Simulation summary

orthorhombic Ba2ScGaO5 (space group Imma, no. 74) by r2SCAN -> magnetic moment 0.00 μB per atom